First-principles data

RbCd₄P₂As (R3̄m), Se-for-P substitution (Se_P), 12.5% Se by r²SCAN → unit cell dimension a 4.457 Å, lattice constant c 36.75 Å, mean dopant–neighbour distance over the 4 closest atoms 2.805 Å, change in cell volume per atom 1.140 %
brownmillerite Sr2In2O5 (Ima2), Ti substituting for In (6-fold site), 1 in 8 by r²SCAN → unit cell dimension a 16.04 Å, lattice parameter b 5.968 Å, lattice constant c 5.768 Å, mean dopant–neighbour distance over the 6 closest atoms 1.991 Å, change in cell volume per atom -1.709 %
La₆Sn₂NO (Fm3̄m), Bi-for-Sn substitution (Bi_Sn), 1 in 8 by r²SCAN → unit cell dimension a 10.17 Å, mean dopant–neighbour distance over the 12 closest atoms 3.625 Å, change in cell volume per atom 0.125 %
VPt3Te8 (P-3m1), Bi substituting for Pt (site 2 of 2), 1 in 9 by rVV10 → unit cell dimension a 4.092 Å, lattice constant c 22.95 Å, mean dopant–neighbour distance over the 6 closest atoms 3.063 Å, change in cell volume per atom 3.208 %
TiNbC (R3̄m) by r²SCAN → unit cell dimension a 3.113 Å, lattice constant c 29.41 Å
InGa₅P₄As₂ (C222), Si-for-Ga substitution (Si_Ga) (site 1 of 3), 1 in 10 by r²SCAN → unit cell dimension a 5.634 Å, lattice parameter b 16.56 Å, lattice constant c 5.634 Å, mean dopant–neighbour distance over the 4 closest atoms 2.353 Å, change in cell volume per atom -0.098 %
Ba2AuInO4 (P4/mmm) by r²SCAN → unit cell dimension a 4.158 Å, lattice constant c 8.535 Å
BaCoSi₂ (Pmmn) by r²SCAN → unit cell dimension a 3.874 Å, lattice parameter b 6.452 Å, lattice constant c 6.472 Å, mass per unit volume 5.183 g cm⁻³, average nearest-neighbour interatomic distance 2.564 Å, shortest interatomic distance 2.320 Å
CaCu₃S₃ (R3̄), Sr-for-Ca substitution (Sr_Ca), 1 in 8 by r²SCAN → unit cell dimension a 6.612 Å, lattice constant c 20.02 Å, mean dopant–neighbour distance over the 6 closest atoms 2.905 Å, change in cell volume per atom 0.935 %
Rb₂BaO₂ (C2/m), Na-for-Ba substitution (Na_Ba), 1 in 7 by GGA-PBEsol → unit cell dimension a 6.849 Å, lattice parameter b 3.971 Å, lattice constant c 10.15 Å, mean dopant–neighbour distance over the 6 closest atoms 2.848 Å, change in cell volume per atom -1.958 %
Ag₂IrF₆ (P3̄1m), Pb-for-Ag substitution (Pb_Ag), 25% Pb by r²SCAN → unit cell dimension a 5.766 Å, lattice constant c 4.726 Å, mean dopant–neighbour distance over the 6 closest atoms 2.444 Å, change in cell volume per atom 2.875 %
Sr3Au2Sn (P4/mmm) by r²SCAN → unit cell dimension a 3.845 Å, lattice constant c 11.89 Å, mass per unit volume 7.325 g cm⁻³, average nearest-neighbour interatomic distance 3.340 Å, shortest interatomic distance 3.309 Å
Ti₅In₂Sb (I4/mmm) by r²SCAN → unit cell dimension a 4.171 Å, lattice constant c 16.83 Å
SrZnSn (P6₃/mmc) by r²SCAN → unit cell dimension a 4.605 Å, lattice constant c 9.218 Å
Pb₂GeTe₃ (C2/m) by GGA-PBEsol → unit cell dimension a 7.659 Å, lattice parameter b 13.37 Å, lattice constant c 4.406 Å, mass per unit volume 7.821 g cm⁻³, average nearest-neighbour interatomic distance 3.062 Å, average nearest-neighbor distance around Te (CN = 6) 3.138 Å
MgHfNi₄ (F4̄3m) by r²SCAN → unit cell dimension a 6.777 Å